DFT results

Within DFT (PBEsol), Sr₂AgGa₃ (space group Pmm2) (remark: without LO-TO splitting) is found to have a highest-frequency Γ mode without LO–TO splitting of 208 1/cm. Within PET-OMAD-S (machine-learned potential), Sn2Si3 (space group Imm2) (remark: without LO-TO splitting) is found to have a highest-frequency Γ mode without LO–TO splitting of 440 1/cm. CsSbF6 (space group Fm-3m) was studied in DFT (PBEsol) (remark: without LO-TO splitting), where its highest-frequency Γ mode without LO–TO splitting equals 635 1/cm. ZnPt₂Ga (space group I4/mmm) was studied in DFT (PBEsol) (remark: without LO-TO splitting), where its highest-frequency Γ mode without LO–TO splitting equals 191 1/cm. Within HSE06 hybrid DFT, MgZr₂Sn (space group I4/mmm) (remark: without LO-TO splitting) is found to have a highest-frequency Γ mode without LO–TO splitting of 283 1/cm. Within r2SCAN meta-GGA, TaPt (space group Pmma) ([001] axis strained uniaxially by -1%) (remark: without LO-TO splitting) is found to have a highest-frequency Γ mode without LO–TO splitting of 175 1/cm. Hf₂NbAs (space group P4/mmm) was studied in HSE06 hybrid DFT (remark: without LO-TO splitting), where its highest-frequency Γ mode without LO–TO splitting equals 214 1/cm. Within SevenNet-0 (machine-learned potential), Ba₃La (space group P-6m2) (remark: without LO-TO splitting) is found to have a highest-frequency Γ mode without LO–TO splitting of 71 1/cm. Mg₃Hf₂TiIr₃Ga₃ (space group Imm2) (under biaxial strain of +2.4% in the (001) plane) was studied in DFT (PBEsol) (remark: without LO-TO splitting), where its highest-frequency Γ mode without LO–TO splitting equals 352 1/cm. SOCl₂ (thionyl dichloride) (space group P2₁/m) was studied in rVV10 (remark: without LO-TO splitting), where its highest-frequency Γ mode without LO–TO splitting equals 1173 1/cm. Within DFT (PBEsol), InAl₃N₃As (space group R3m) (remark: doubtful: the k-mesh, or the interpolation on it, may be too coarse; without LO-TO splitting) is found to have a highest-frequency Γ mode without LO–TO splitting of 730 1/cm. Within HSE06 hybrid DFT, Pb3GeSSe3 (space group Cm) (remark: without LO-TO splitting) is found to have a highest-frequency Γ mode without LO–TO splitting of 200 1/cm. Sr₂Ag₂SeTeF₂ (space group P4mm) was studied in r2SCAN meta-GGA (remark: without LO-TO splitting), where its highest-frequency Γ mode without LO–TO splitting equals 275 1/cm. Within DFT (PBEsol), Zr₂Cu₃In₂ (space group R-3m) (remark: without LO-TO splitting) is found to have a highest-frequency Γ mode without LO–TO splitting of 205 1/cm. Within DFT (PBEsol), HfVTi₂N₄ (space group Pmmm) (remark: without LO-TO splitting) is found to have a highest-frequency Γ mode without LO–TO splitting of 610 1/cm. Ba4P2FBr (space group P2/m) was studied in DFT (PBEsol) (remark: without LO-TO splitting), where its highest-frequency Γ mode without LO–TO splitting equals 238 1/cm.